Simulation summary

- V2CN (Amm2): PET-OMat-S (machine-learned potential) formation energy -0.52 eV per atom